First-principles data

nickel monosilicide (Pnma, no. 62), random substitution of silicon by phosphorus, 12.0 per 100 lattice sites, or 24% of the Si sites; PBEsol; typical spacing from one phosphorus atom to the closest other phosphorus atom 3.19 angstrom; typical distance d(P–Si) to the closest Si atom 2.64 angstrom; typical distance d(P–Ni) to the closest Ni atom 2.21 angstrom; typical spacing from one silicon atom to the closest other silicon atom 2.64 angstrom; typical distance d(Si–Ni) to the closest Ni atom 2.27 angstrom; typical spacing from one nickel atom to the closest other nickel atom 2.61 angstrom
WSi2 (I4/mmm), randomly placed P atoms on Si sites, 3.2 per 100 lattice sites, or 5% of the Si sites; PBEsol; typical spacing from one phosphorus atom to the closest other phosphorus atom 5.14 angstrom; typical distance d(P–W) to the closest W atom 2.56 angstrom; typical distance d(P–Si) to the closest Si atom 2.61 angstrom; typical spacing from one tungsten atom to the closest other tungsten atom 3.20 angstrom; typical distance d(W–Si) to the closest Si atom 2.60 angstrom; typical spacing from one silicon atom to the closest other silicon atom 2.59 angstrom
CoSi2 (Fm-3m), randomly placed P atoms on Si sites, 12.1 per 100 lattice sites, or 18% of the Si sites; PBEsol; typical spacing from one phosphorus atom to the closest other phosphorus atom 2.78 angstrom; typical distance d(P–Co) to the closest Co atom 2.23 angstrom; typical distance d(P–Si) to the closest Si atom 2.63 angstrom; typical spacing from one cobalt atom to the closest other cobalt atom 3.64 angstrom; typical distance d(Co–Si) to the closest Si atom 2.28 angstrom; typical spacing from one silicon atom to the closest other silicon atom 2.61 angstrom
titanium disilicide (Fddd, no. 70), random substitution of silicon by phosphorus, 2.9 per 100 lattice sites, or 4% of the Si sites; PBEsol; typical spacing from one phosphorus atom to the closest other phosphorus atom 4.78 angstrom; typical distance d(P–Ti) to the closest Ti atom 2.48 angstrom; typical distance d(P–Si) to the closest Si atom 2.51 angstrom; typical spacing from one titanium atom to the closest other titanium atom 3.16 angstrom; typical distance d(Ti–Si) to the closest Si atom 2.53 angstrom; typical spacing from one silicon atom to the closest other silicon atom 2.51 angstrom